DFT results

Calculations on HgMgZn2S2Se2 (space group P1) with PBE yield an enthalpy of formation of -0.7 eV per atom.
Calculations on SnSi2O6 (space group C222) with LDA yield an enthalpy of formation of -2.6 eV per atom.
With r²SCAN, we obtain for Ba2TiSnO6 (barium titanium tin oxide) (space group Fm-3m) an enthalpy of formation of -2.9 eV per atom.
Calculations on AlNbO4 (aluminum niobium oxide) (space group Pnc2) with LDA (remark: doubtful: it includes the strain energy of another functional's geometry) yield an enthalpy of formation of -3.2 eV per atom.
With SevenNet-l3i5 (machine-learned potential), we obtain for ordered Sc0.4In0.2Al0.3Ga0.1N (space group Cm) an enthalpy of formation of -1.0 eV per atom.
Calculations on CoPdGeSi (space group P2_1) with MACE-MPA-0 (machine-learned potential) yield an enthalpy of formation of -0.3 eV per atom.
Calculations on LaScO3 (space group C2/m) with PBE (remark: doubtful: it includes the strain energy of another functional's geometry) yield an enthalpy of formation of -3.3 eV per atom.
Calculations on ordered Hf0.25Zr0.25Ti0.5Ge0.5Si1.5 (space group C2) with PET-OMat-S (machine-learned potential) yield an enthalpy of formation of -0.5 eV per atom.
Calculations on Ga8Te3Se3S2 (space group Pm) with r²SCAN (remark: doubtful: it includes the strain energy of another functional's geometry) yield an enthalpy of formation of -0.6 eV per atom.
Calculations on PtAgCuZn (space group Pmm2) with r2SCAN+D3(BJ)-ATM+SOC (remark: doubtful: it includes the strain energy of another functional's geometry) yield an enthalpy of formation of -0.1 eV per atom.
Calculations on ordered In0.6Al0.4As (space group Imm2) with LDA (remark: doubtful: it includes the strain energy of another functional's geometry) yield an enthalpy of formation of -0.3 eV per atom.
Calculations on ordered Mg0.5Zn0.5O (space group Pmn2_1) with RPBE (remark: doubtful: it includes the strain energy of another functional's geometry) yield an enthalpy of formation of -1.9 eV per atom.